DFT results

Calculations on the (010) face of monoclinic Ga2S2Te (space group No. 9) (10.4 Å film) with GGA-PBEsol yield a CBM depth below vacuum of 4.48 eV.
Calculations on Ba substituting for K (10-fold site) in tetragonal K3PdH5 (space group No. 127) (1 in 12) with r2SCAN+D3(BJ)-ATM yield a ΔE_sub of -0.16 eV.
With HSE, we obtain for a neutral Ba monovacancy in tetragonal BaCu2O4 (space group No. 88) (28-atom cell) a theoretical largest gap near EF of 0.889 eV, a theoretical HOMO-LUMO energy gap ΔEHL of 0.000 eV, a net spin magnetisation per cell of 2 Bohr magnetons and a maximum local spin moment of 0.253 Bohr magnetons.
Calculations on Sb substituting for Sn (8-fold site) in orthorhombic La2Rh4AgSn3 (space group No. 21) (1 in 9) with r²SCAN yield a cell parameter a of 6.228 Å, a b lattice parameter of 6.239 Å, a lattice constant c of 11.04 Å, an average distance from the dopant site to its 8 nearest neighbors of 2.919 Å and a volume change per atom of 0.057 %.
With GGA-PBEsol, we obtain for Fe substituting for Ir in Ca3Ir2Ge4 (space group C2/m) (1 in 8) (remark: doubtful) a net spin magnetisation per cell of 0.421 Bohr magnetons and a maximum local spin moment of 0.525 Bohr magnetons.
Calculations on 2H-Ag with r2SCAN+SOC yield an electronic DOS in a window of about ±0.4 eV centered on the Fermi energy of 0.267 states/eV per atom.
With r²SCAN, we obtain for Br substituting for O (site 4 of 5) in orthorhombic Sr2Ta2O7 (space group No. 63) (1 in 28) a cell parameter a of 3.954 Å, a b lattice parameter of 27.67 Å, a lattice constant c of 5.782 Å, an average distance from the dopant site to its 2 nearest neighbors of 2.724 Å and a volume change per atom of 2.511 %.
With HSE, we obtain for a sheet of MnBr2 (space group P63mc) (2 layers) a maximum local spin moment of 4.552 Bohr magnetons.